Calculated properties

formula; space group; method; remark; formation energy [eV per atom]
Ta2CN; P-6m2; HSE06; doubtful: it includes the strain energy of another functional's geometry; -0.8